Calculated properties

Crystal; Symmetry; System; Theory; Remark; Result; experiment
Ti₃Os₂SnO (titanium osmium tin oxide); Fd-3m; (311) surface plane; r2SCAN meta-GGA; -; surface energy 1.88 J/m²; -
Rh₂FeIn intermetallic; Fm-3m; (111) surface plane; r2SCAN meta-GGA; -; surface energy 2.00 J/m²; -
ZrPtGa; P-62c; (11-22) surface; RPBE; -; adsorption energy of C by RPBE 2.02 eV; -
As1 Fe3 O12 V2; Cmcm; (132) surface plane; r2SCAN+U; -; surface energy 0.66 J/m²; -
SiSe2; P21/c; -; HSE06+D3; -; "calculated least direct gap 3.18 eV; calculated band gap with spin-orbit coupling 3.11 eV; density 4.04 g/cm³; energy above competing phases 6 meV/atom"; "SiSe2 (Ibam): density 3.65 g/cm³; SiSe2 (phase not stated): band gap 2.4 eV"
Pd₅Pb intermetallic; R-3m; (0001) surface plane, slab: large; r2SCAN meta-GGA; -; "adsorption energy of H by r2SCAN -0.57 eV; adsorption energy of S by r2SCAN -0.94 eV; adsorption energy of H less that of S by r2SCAN 0.37 eV"; -
Cd8 Mg8 P32 Sn15 Ti1; P-4; -; HSEsol; -; net magnetic moment 0.00 μB per atom; -
TbNi₃GaB (terbium nickel gallium boride); P6/mmm; Cᵢ defect; revTPSS; 4f moments left out; change of the cell's net moment with one C atom added 0.00 μB; -